* aqueous conversion of [Cu(C5H5N)(H2O)2]⁺ (distorted T-shaped, singlet, ligand bound by 1 ring N) to [Cu(C5H5N)(H2O)3]⁺ (tetrahedral, singlet, ligand bound by 1 ring N), balanced by liquid water; ligand, in any protonation state: pyridine: r2SCAN-D4/SMD//B3LYP-D4 with no outer waters (remark: not checked against measurements) standard Gibbs energy difference (products − reactants) at 25 °C 3.0 kJ mol⁻¹